Calculated properties

r2SCAN meta-GGA predicts that Sr2FeCrAsO3 (P4/nmm) (at 600 K) has a phonon thermal conductivity in the a direction inside one 100 nm grain of 2.8 W/mK, an intragranular κ_lat along the b axis (grain size 100 nm) of 2.8 W/mK and a lattice thermal conductivity κ_L of an individual 100 nm crystallite along the c axis of 1.1 W/mK.
r2SCAN meta-GGA predicts that AuLiF₄ (#15) (calculated at 300 K) has a phonon thermal conductivity in the a direction inside one 100 nm grain of 1.9 W/mK, an intragranular κ_lat along the b axis (grain size 100 nm) of 1.1 W/mK and a lattice thermal conductivity κ_L of an individual 100 nm crystallite along the c axis of 2.0 W/mK.
r2SCAN meta-GGA gives BaSiN2 (Cmce) (at 300 K) a phonon thermal conductivity in the a direction inside one 100 nm grain of 7.3 W/mK, an intragranular κ_lat along the b axis (grain size 100 nm) of 2.2 W/mK and a lattice thermal conductivity κ_L of an individual 100 nm crystallite along the c axis of 6.8 W/mK.
r2SCAN+rVV10 predicts that PbS (#62) (calculated at 300 K) has a phonon thermal conductivity in the a direction inside one 100 nm grain of 0.70 W/mK, an intragranular κ_lat along the b axis (grain size 100 nm) of 2.0 W/mK and a lattice thermal conductivity κ_L of an individual 100 nm crystallite along the c axis of 1.9 W/mK.
r2SCAN meta-GGA gives Ba9Ge4O (I4/m) (at 300 K) a phonon thermal conductivity in the a direction inside one 100 nm grain of 0.36 W/mK, an intragranular κ_lat along the b axis (grain size 100 nm) of 0.36 W/mK and a lattice thermal conductivity κ_L of an individual 100 nm crystallite along the c axis of 0.60 W/mK.
r2SCAN+rVV10 predicts that Ga2TeSe2 (Cc) (at 300 K) has a phonon thermal conductivity in the a direction inside one 100 nm grain of 1.7 W/mK, an intragranular κ_lat along the b axis (grain size 100 nm) of 1.4 W/mK and a lattice thermal conductivity κ_L of an individual 100 nm crystallite along the c axis of 2.2 W/mK.
r2SCAN meta-GGA predicts that Y₂BaSi₂O₇F₂ (#2) (calculated at 300 K) has a phonon thermal conductivity in the a direction inside one 100 nm grain of 2.2 W/mK, an intragranular κ_lat along the b axis (grain size 100 nm) of 2.5 W/mK and a lattice thermal conductivity κ_L of an individual 100 nm crystallite along the c axis of 2.3 W/mK.
r2SCAN meta-GGA gives MgSr₃Si₂O₈ (#15) (calculated at 300 K) a phonon thermal conductivity in the a direction inside one 100 nm grain of 1.9 W/mK, an intragranular κ_lat along the b axis (grain size 100 nm) of 1.7 W/mK and a lattice thermal conductivity κ_L of an individual 100 nm crystallite along the c axis of 1.7 W/mK.
r2SCAN+U gives BiNiO₅As (#2) (calculated at 300 K) a phonon thermal conductivity in the a direction inside one 100 nm grain of 3.0 W/mK, an intragranular κ_lat along the b axis (grain size 100 nm) of 3.2 W/mK and a lattice thermal conductivity κ_L of an individual 100 nm crystallite along the c axis of 3.0 W/mK.
r2SCAN+rVV10 gives MgPSeS₂ (#12) (calculated at 300 K) a phonon thermal conductivity in the a direction inside one 100 nm grain of 4.9 W/mK, an intragranular κ_lat along the b axis (grain size 100 nm) of 4.8 W/mK and a lattice thermal conductivity κ_L of an individual 100 nm crystallite along the c axis of 1.2 W/mK.
r2SCAN meta-GGA predicts that DyK₃Si₂O₇ (#193) (calculated at 300 K) has a phonon thermal conductivity in the a direction inside one 100 nm grain of 1.1 W/mK, an intragranular κ_lat along the b axis (grain size 100 nm) of 1.1 W/mK and a lattice thermal conductivity κ_L of an individual 100 nm crystallite along the c axis of 1.2 W/mK.
r2SCAN+rVV10 predicts that MnBaSiSe₄ (#11) (calculated at 300 K) has a phonon thermal conductivity in the a direction inside one 100 nm grain of 0.61 W/mK, an intragranular κ_lat along the b axis (grain size 100 nm) of 0.93 W/mK and a lattice thermal conductivity κ_L of an individual 100 nm crystallite along the c axis of 0.59 W/mK.
r2SCAN meta-GGA predicts that Cu₂GeS₃ (#36) (calculated at 300 K) has a phonon thermal conductivity in the a direction inside one 100 nm grain of 2.8 W/mK, an intragranular κ_lat along the b axis (grain size 100 nm) of 2.7 W/mK and a lattice thermal conductivity κ_L of an individual 100 nm crystallite along the c axis of 3.1 W/mK.
r2SCAN meta-GGA gives PtZnSr₃O₆ (#167) (calculated at 300 K) a phonon thermal conductivity in the a direction inside one 100 nm grain of 1.6 W/mK, an intragranular κ_lat along the b axis (grain size 100 nm) of 1.6 W/mK and a lattice thermal conductivity κ_L of an individual 100 nm crystallite along the c axis of 2.8 W/mK.
r2SCAN meta-GGA predicts that BaSr2(PO4)2 (R-3m) (at 300 K) has a phonon thermal conductivity in the a direction inside one 100 nm grain of 1.5 W/mK, an intragranular κ_lat along the b axis (grain size 100 nm) of 1.5 W/mK and a lattice thermal conductivity κ_L of an individual 100 nm crystallite along the c axis of 1.6 W/mK.
r2SCAN meta-GGA gives SnBeN₂ (#33) (calculated at 300 K) a phonon thermal conductivity in the a direction inside one 100 nm grain of 8.0 W/mK, an intragranular κ_lat along the b axis (grain size 100 nm) of 9.2 W/mK and a lattice thermal conductivity κ_L of an individual 100 nm crystallite along the c axis of 9.4 W/mK.
r2SCAN meta-GGA predicts that MoY₂O₆ (#142) (calculated at 300 K) has a phonon thermal conductivity in the a direction inside one 100 nm grain of 2.9 W/mK, an intragranular κ_lat along the b axis (grain size 100 nm) of 2.9 W/mK and a lattice thermal conductivity κ_L of an individual 100 nm crystallite along the c axis of 1.4 W/mK.
r2SCAN meta-GGA predicts that MgSeO3 (Pnma) (at 300 K) has a phonon thermal conductivity in the a direction inside one 100 nm grain of 4.5 W/mK, an intragranular κ_lat along the b axis (grain size 100 nm) of 4.8 W/mK and a lattice thermal conductivity κ_L of an individual 100 nm crystallite along the c axis of 4.6 W/mK.
r2SCAN+U predicts that SnCr₂TeO₈ (#65) (calculated at 600 K) has a phonon thermal conductivity in the a direction inside one 100 nm grain of 9.2 W/mK, an intragranular κ_lat along the b axis (grain size 100 nm) of 7.6 W/mK and a lattice thermal conductivity κ_L of an individual 100 nm crystallite along the c axis of 13 W/mK.
r2SCAN meta-GGA predicts that AgGeSbO₅ (#15) (calculated at 600 K) has a phonon thermal conductivity in the a direction inside one 100 nm grain of 1.7 W/mK, an intragranular κ_lat along the b axis (grain size 100 nm) of 1.3 W/mK and a lattice thermal conductivity κ_L of an individual 100 nm crystallite along the c axis of 1.4 W/mK.
r2SCAN+rVV10 predicts that BiLaSe₃ (#11) (calculated at 600 K) has a phonon thermal conductivity in the a direction inside one 100 nm grain of 0.47 W/mK, an intragranular κ_lat along the b axis (grain size 100 nm) of 0.86 W/mK and a lattice thermal conductivity κ_L of an individual 100 nm crystallite along the c axis of 0.65 W/mK.
r2SCAN meta-GGA gives SrCu2O3 (Cmmm) (at 300 K) a phonon thermal conductivity in the a direction inside one 100 nm grain of 9.0 W/mK, an intragranular κ_lat along the b axis (grain size 100 nm) of 5.3 W/mK and a lattice thermal conductivity κ_L of an individual 100 nm crystallite along the c axis of 3.1 W/mK.
r2SCAN meta-GGA predicts that ordered Ge₀.₅Si₀.₅ (#12) (calculated at 300 K) has a phonon thermal conductivity in the a direction inside one 100 nm grain of 7.1 W/mK, an intragranular κ_lat along the b axis (grain size 100 nm) of 17 W/mK and a lattice thermal conductivity κ_L of an individual 100 nm crystallite along the c axis of 8.7 W/mK.
r2SCAN+U predicts that CrCa₂SbO₆ (#14) (calculated at 300 K) has a phonon thermal conductivity in the a direction inside one 100 nm grain of 5.3 W/mK, an intragranular κ_lat along the b axis (grain size 100 nm) of 5.1 W/mK and a lattice thermal conductivity κ_L of an individual 100 nm crystallite along the c axis of 5.3 W/mK.